Calculated properties

When AuPd2Y3 (P21/m, monoclinic) is calculated with r2SCAN meta-GGA, the bare plasma frequency ω_pl is 2.94 eV, the root-mean-square Fermi velocity is 3.40 ×10⁵ m/s, the resistivity–mean free path product (ρλ) is 21.0 ×10⁻¹⁶ Ω m², the minimum plasma energy ħω_p is 2.41 eV, the plasma frequency along the direction where it is highest is 3.40 eV and the resistivity–mean free path product along the best axis is 16.6 ×10⁻¹⁶ Ω m². We ran r2SCAN meta-GGA on Al2Au4Ba3 (C2/m, monoclinic) and found that its bare plasma frequency ω_pl is 2.71 eV, its root-mean-square Fermi velocity is 4.01 ×10⁵ m/s, its resistivity–mean free path product (ρλ) is 30.0 ×10⁻¹⁶ Ω m², its minimum plasma energy ħω_p is 1.94 eV, its plasma frequency along the direction where it is highest is 3.24 eV and its resistivity–mean free path product along the best axis is 20.7 ×10⁻¹⁶ Ω m². We ran r2SCAN meta-GGA on TaWAl6 (P4/mmm) and found that its bare plasma frequency ω_pl is 3.44 eV, its root-mean-square Fermi velocity is 4.09 ×10⁵ m/s, its resistivity–mean free path product (ρλ) is 18.4 ×10⁻¹⁶ Ω m², its minimum plasma energy ħω_p is 3.26 eV, its plasma frequency along the direction where it is highest is 3.52 eV and its resistivity–mean free path product along the best axis is 16.7 ×10⁻¹⁶ Ω m². We ran r2SCAN meta-GGA on Mg2VCo5B2 (P4/mbm) and found that its bare plasma frequency ω_pl is 2.16 eV, its root-mean-square Fermi velocity is 2.73 ×10⁵ m/s, its resistivity–mean free path product (ρλ) is 30.9 ×10⁻¹⁶ Ω m², its minimum plasma energy ħω_p is 1.47 eV, its plasma frequency along the direction where it is highest is 3.12 eV and its resistivity–mean free path product along the best axis is 15.4 ×10⁻¹⁶ Ω m². When AlZn6PtBa2 (R-3m, rhombohedral) is calculated with r2SCAN meta-GGA, the bare plasma frequency ω_pl is 2.87 eV, the root-mean-square Fermi velocity is 4.26 ×10⁵ m/s, the resistivity–mean free path product (ρλ) is 26.9 ×10⁻¹⁶ Ω m², the minimum plasma energy ħω_p is 2.84 eV, the plasma frequency along the direction where it is highest is 2.92 eV and the resistivity–mean free path product along the best axis is 26.8 ×10⁻¹⁶ Ω m². We ran r2SCAN meta-GGA on Co5Fe2Ti (I4/mmm, tetragonal) and found that its bare plasma frequency ω_pl is 4.13 eV, its root-mean-square Fermi velocity is 3.06 ×10⁵ m/s, its resistivity–mean free path product (ρλ) is 10.5 ×10⁻¹⁶ Ω m², its minimum plasma energy ħω_p is 3.35 eV, its plasma frequency along the direction where it is highest is 4.47 eV and its resistivity–mean free path product along the best axis is 9.22 ×10⁻¹⁶ Ω m². We ran r2SCAN meta-GGA on Pt2Nb (Immm, orthorhombic) and found that its bare plasma frequency ω_pl is 6.33 eV, its root-mean-square Fermi velocity is 6.75 ×10⁵ m/s, its resistivity–mean free path product (ρλ) is 8.70 ×10⁻¹⁶ Ω m², its minimum plasma energy ħω_p is 3.78 eV, its plasma frequency along the direction where it is highest is 8.42 eV and its resistivity–mean free path product along the best axis is 5.04 ×10⁻¹⁶ Ω m². We ran r2SCAN meta-GGA on Ag4MgY (C2/m, monoclinic) and found that its bare plasma frequency ω_pl is 5.23 eV, its root-mean-square Fermi velocity is 7.08 ×10⁵ m/s, its resistivity–mean free path product (ρλ) is 13.3 ×10⁻¹⁶ Ω m², its minimum plasma energy ħω_p is 5.10 eV, its plasma frequency along the direction where it is highest is 5.42 eV and its resistivity–mean free path product along the best axis is 12.6 ×10⁻¹⁶ Ω m².